Calculated properties

When a Cl vacancy (V_{Cl}) in BaSbO₂Cl in Cmcm (in the growth that favours it most) is calculated with r²SCAN with HSE06 band edges, the defect formation energy with E_F halfway between the VBM and CBM is 1.07 eV. When the (100) surface of MnFeB2 in Amm2 (ending in FeB over MnB) is calculated with DFT-r2SCAN, the vacuum work function is 4.72 eV. When interstitial O (Oᵢ) diffusion in CaFe2O4-type BaLa₂O₄ (ion charge: -2, path: the easiest that leads in all three directions) is calculated with r²SCAN on a learned potential's paths, the activation energy for migration in all three dimensions is 1.19 eV. We ran DFT-HSE06 on a Pm substitutional on Sr (Pm_{Sr}) in Sr₂MgAs₂ in Cmc2₁ (site 4a at 0 0.04 0) (remark: 4f levels left out) and found that its (+1/0) defect level above the top of the valence band is 1.82 eV and its (+1/0) defect level below the bottom of the conduction band is 0.03 eV.